DFT results

With TM, we obtain for NbCr6Sn5Ge (P-6m2) a density of states within about 0.4 eV of the Fermi level of 1.072 states/eV per atom. With BEEF-vdW, we obtain for BaAgAl2 (C2/m) a density of states within about 0.4 eV of the Fermi level of 0.698 states/eV per atom. Calculations on Li_{i}^0 in TiSi3TaC5 (P3m1) (calculated in a cell of 40 atoms) with PBEsol yield a density of states within about 0.4 eV of the Fermi level of 0.197 states/eV per atom. Calculations on H_{i}^0 in Mg14YSn (P-6m2) (calculated in a cell of 32 atoms) with r2SCAN yield a density of states within about 0.4 eV of the Fermi level of 0.448 states/eV per atom. With HSE06, we obtain for Ti_{Al}^0 (next to 4 Al, 4 Nb and 4 Ti) in Ti2NbRuAl4 (Pmmm) (calculated in a cell of 32 atoms) a density of states within about 0.4 eV of the Fermi level of 0.511 states/eV per atom. Calculations on Hf2Ti2GeSi7 (C2) with HISS yield a density of states within about 0.4 eV of the Fermi level of 0.250 states/eV per atom. With LAK, we obtain for Mg4Rh7As6 (Im-3m) a density of states within about 0.4 eV of the Fermi level of 0.320 states/eV per atom. With OFR2, we obtain for Pb_{Ga} (next to 3 N) in GaAlNAs (Cm) (1 in every 9 substituted) a density of states within about 0.4 eV of the Fermi level of 0.125 states/eV per atom. Calculations on Mg2Ni3In (P6_3/mmc) with HSE12s yield a density of states within about 0.4 eV of the Fermi level of 0.427 states/eV per atom. With r2SCAN, we obtain for a neutral O vacancy in PuO2 (Fm-3m) (24-atom cell) (remark: doubtful: the cells may be in different spin or electronic states, so their differences needn't come from the stated change) a density of states within about 0.4 eV of the Fermi level of 0.534 states/eV per atom. With r2SCAN, we obtain for ScPdAg (Cmcm) a density of states within about 0.4 eV of the Fermi level of 0.457 states/eV per atom. Calculations on Ge_{Bi} in Sc2SbBi (Pbcm) (1 in every 8 substituted) with PBEsol yield a density of states within about 0.4 eV of the Fermi level of 0.289 states/eV per atom. Calculations on Au_{Ni} in Pd3NiGa4 (R3) (1 in every 4 substituted) with PBEsol yield a density of states within about 0.4 eV of the Fermi level of 0.261 states/eV per atom. Calculations on Mn_{Ni}^0 (site 1 of 5) in VMnNi14 (P4/mmm) (calculated in a cell of 32 atoms) with r2SCAN (remark: doubtful) yield a density of states within about 0.4 eV of the Fermi level of 0.926 states/eV per atom, a spin polarisation near the Fermi level of -50.17 %, a net spin moment of the cell of 22.83 μB and a largest spin moment on one atom of 3.587 μB. With LDA, we obtain for Mo3Co2PtAl2 (Pm) a density of states within about 0.4 eV of the Fermi level of 0.937 states/eV per atom. With HSE06, we obtain for Ti_{Nb}^0 in Ti4NbN4 (I4/m) (calculated in a cell of 36 atoms) a density of states within about 0.4 eV of the Fermi level of 0.347 states/eV per atom. Calculations on O_{i}^0 in Hf10In3Sb3 (P-62m) (calculated in a cell of 32 atoms) with N12 yield a density of states within about 0.4 eV of the Fermi level of 0.620 states/eV per atom. Calculations on Ca3Mg7In4 (P-1) with TM yield a density of states within about 0.4 eV of the Fermi level of 0.478 states/eV per atom. With PBEsol, we obtain for H_{i}^0 in V5B2P (I4/mcm) (calculated in a cell of 32 atoms) a density of states within about 0.4 eV of the Fermi level of 0.381 states/eV per atom. Calculations on v_{Ta}^0 in ZrTi2TaGe2 (P4mm) (calculated in a cell of 24 atoms) with vdW-DF-C09 yield a density of states within about 0.4 eV of the Fermi level of 0.806 states/eV per atom. Calculations on Sr2FeAlO6 (P4/mmm) with TM yield a density of states within about 0.4 eV of the Fermi level of 0.297 states/eV per atom, a spin polarisation near the Fermi level of -19.92 % and a largest spin moment on one atom of 2.466 μB. With SG4, we obtain for Pb_{Ga} in TaPt9Ga2 (P4/mmm) (1 in every 8 substituted) a density of states within about 0.4 eV of the Fermi level of 0.399 states/eV per atom. Calculations on FeNi5P (P4/mmm) with r2SCAN+SOC yield a density of states within about 0.4 eV of the Fermi level of 0.477 states/eV per atom, a largest spin moment on one atom of 3.343 μB and a largest orbital moment on one atom, in size of 0.046 μB. Calculations on Se_{Ta}^0 in Hf2TaS4Se2 (P3m1) (calculated in a cell of 36 atoms) with rVV10 yield a density of states within about 0.4 eV of the Fermi level of 0.266 states/eV per atom.